{"compound": "Cs₃Pa₃US₈", "space_group": "R3̄m", "method": "r²SCAN+rVV10", "sizes of spin moments (with spin-orbit coupling, Pa) [μB]": 1.01, "sizes of spin moments (with spin-orbit coupling, U) [μB]": 2.33}
{"compound": "V4Cr3Pt", "space_group": "P4/mmm", "method": "r2SCAN", "sizes of spin moments (with spin-orbit coupling, V) [μB]": 1.25, "net spin moment (with spin-orbit coupling) [μB per formula unit]": 0.17}
{"compound": "CsNaPuCl₆", "space_group": "P3̄1c", "method": "r²SCAN+rVV10", "sizes of spin moments (with spin-orbit coupling, Pu) [μB]": 3.66, "net spin moment (with spin-orbit coupling) [μB per formula unit]": 3.84}
{"compound": "Ba₂Ir₃O₈", "space_group": "C2/m", "method": "r2SCAN", "sizes of spin moments (with spin-orbit coupling, Ir) [μB]": 0.22}
{"compound": "NpCl₂F₂", "space_group": "P1̄", "method": "r²SCAN+rVV10", "sizes of spin moments (with spin-orbit coupling, Np) [μB]": 2.48}
{"compound": "Ta2WFe", "space_group": "P4/mmm", "method": "r2SCAN", "sizes of spin moments (with spin-orbit coupling, Ta) [μB]": 0.23, "sizes of spin moments (with spin-orbit coupling, Fe) [μB]": 1.84, "net spin moment (with spin-orbit coupling) [μB per formula unit]": 1.00}
{"compound": "Ti2IrPd", "space_group": "P4/mmm", "method": "r2SCAN", "sizes of spin moments (with spin-orbit coupling, Ti) [μB]": 0.40}
{"compound": "Mn4Ta2O9", "space_group": "P-3c1", "method": "r²SCAN+U", "sizes of spin moments (with spin-orbit coupling, Mn) [μB]": 4.18}
{"compound": "Ra₂CmMoO₆", "space_group": "I4/mmm", "method": "r²SCAN+U", "sizes of spin moments (with spin-orbit coupling, Cm) [μB]": 6.10, "sizes of spin moments (with spin-orbit coupling, Mo) [μB]": 0.52}
{"compound": "MnRuRhSn", "space_group": "F4̄3m", "method": "r2SCAN", "sizes of spin moments (with spin-orbit coupling, Mn) [μB]": 3.95, "sizes of spin moments (with spin-orbit coupling, Rh) [μB]": 0.18}
{"compound": "HfFe₆Ge₄Si₂", "space_group": "P6/mmm", "method": "r2SCAN", "sizes of spin moments (with spin-orbit coupling, Fe) [μB]": 2.44}
{"compound": "Li₂TlCrF₆", "space_group": "C2/c", "method": "r²SCAN+U", "sizes of spin moments (with spin-orbit coupling, Cr) [μB]": 2.40, "net spin moment (with spin-orbit coupling) [μB per formula unit]": 3.00}
{"compound": "MgTiW(PO₄)₃", "space_group": "Cc", "method": "r²SCAN+U", "sizes of spin moments (with spin-orbit coupling, Ti) [μB]": 0.70, "sizes of spin moments (with spin-orbit coupling, W) [μB]": 0.89, "net spin moment (with spin-orbit coupling) [μB per formula unit]": 0.96}
{"compound": "Np₂PuO₆", "space_group": "Immm", "method": "r2SCAN", "sizes of spin moments (with spin-orbit coupling, Np) [μB]": 2.52, "sizes of spin moments (with spin-orbit coupling, Pu) [μB]": 3.52}
{"compound": "Sc₂MnIr₅B₂", "space_group": "P4/mbm", "method": "r2SCAN", "sizes of spin moments (with spin-orbit coupling, Mn) [μB]": 3.75}
{"compound": "ZrFeSb", "space_group": "P63mc", "method": "r2SCAN", "sizes of spin moments (with spin-orbit coupling, Fe) [μB]": 2.19}
{"compound": "RbPaBr₅", "space_group": "C2/c", "method": "r²SCAN+rVV10", "sizes of spin moments (with spin-orbit coupling, Pa) [μB]": 0.89}
{"compound": "VNi₄Pt₄", "space_group": "I4/mmm", "method": "r2SCAN", "sizes of spin moments (with spin-orbit coupling, V) [μB]": 0.33, "sizes of spin moments (with spin-orbit coupling, Ni) [μB]": 0.61, "sizes of spin moments (with spin-orbit coupling, Pt) [μB]": 0.17, "net spin moment (with spin-orbit coupling) [μB per formula unit]": 2.55}
{"compound": "Pu3Ga", "space_group": "Pm-3m", "method": "r2SCAN", "sizes of spin moments (with spin-orbit coupling, Pu) [μB]": 5.18, "sizes of spin moments (with spin-orbit coupling, Ga) [μB]": 0.23, "net spin moment (with spin-orbit coupling) [μB per formula unit]": 16.92}
{"compound": "Fe2Pd3Pt3", "space_group": "Pmmm", "method": "r2SCAN", "sizes of spin moments (with spin-orbit coupling, Fe) [μB]": 3.56, "sizes of spin moments (with spin-orbit coupling, Pd) [μB]": 0.39, "sizes of spin moments (with spin-orbit coupling, Pt) [μB]": 0.42, "net spin moment (with spin-orbit coupling) [μB per formula unit]": 9.23}
{"compound": "Hf₂MnCo₃", "space_group": "P6₃/mmc", "method": "r2SCAN", "sizes of spin moments (with spin-orbit coupling, Hf) [μB]": 0.36, "sizes of spin moments (with spin-orbit coupling, Mn) [μB]": 2.82, "sizes of spin moments (with spin-orbit coupling, Co) [μB]": 1.32, "net spin moment (with spin-orbit coupling) [μB per formula unit]": 5.08}
{"compound": "Fe₂RhIr₆", "space_group": "P1̄", "method": "r2SCAN", "sizes of spin moments (with spin-orbit coupling, Fe) [μB]": 3.09}
{"compound": "NiGaAm₃S₇", "space_group": "P6₃", "method": "r2SCAN", "sizes of spin moments (with spin-orbit coupling, Ni) [μB]": 1.29, "sizes of spin moments (with spin-orbit coupling, Am) [μB]": 5.69, "net spin moment (with spin-orbit coupling) [μB per formula unit]": 17.53}
{"compound": "NaCm(SO₄)₂", "space_group": "P1̄", "method": "r2SCAN", "sizes of spin moments (with spin-orbit coupling, Cm) [μB]": 6.31}
{"compound": "KNaPaI₆", "space_group": "P3̄1c", "method": "r²SCAN+rVV10", "sizes of spin moments (with spin-orbit coupling, Pa) [μB]": 0.96, "net spin moment (with spin-orbit coupling) [μB per formula unit]": 0.94}
{"compound": "ZrTaRu2", "space_group": "P4/mmm", "method": "r2SCAN", "sizes of spin moments (with spin-orbit coupling, Ru) [μB]": 0.22, "net spin moment (with spin-orbit coupling) [μB per formula unit]": 0.39}
{"compound": "Cr₂(NH₃)₆(NH₂)₃I₃", "space_group": "P6₃/mmc", "method": "r²SCAN+rVV10", "sizes of spin moments (with spin-orbit coupling, Cr) [μB]": 2.41}
{"compound": "Rb₃UNp₂S₆", "space_group": "C2/m", "method": "r²SCAN+rVV10", "sizes of spin moments (with spin-orbit coupling, U) [μB]": 2.38, "sizes of spin moments (with spin-orbit coupling, Np) [μB]": 3.54, "net spin moment (with spin-orbit coupling) [μB per formula unit]": 10.64}
{"compound": "NaTlOsCl₆", "space_group": "C2", "method": "r²SCAN+rVV10", "sizes of spin moments (with spin-orbit coupling, Os) [μB]": 1.08}
{"compound": "MoPt₅", "space_group": "Cmmm", "method": "r2SCAN", "sizes of spin moments (with spin-orbit coupling, Mo) [μB]": 0.00, "net spin moment (with spin-orbit coupling) [μB per formula unit]": 0.00}
{"compound": "Ta₂VB₆", "space_group": "P6/mmm", "method": "r2SCAN", "sizes of spin moments (with spin-orbit coupling, V) [μB]": 1.09, "net spin moment (with spin-orbit coupling) [μB per formula unit]": 1.19}
{"compound": "HgRuF₆", "space_group": "P1̄", "method": "r2SCAN", "sizes of spin moments (with spin-orbit coupling, Ru) [μB]": 1.15, "net spin moment (with spin-orbit coupling) [μB per formula unit]": 1.99}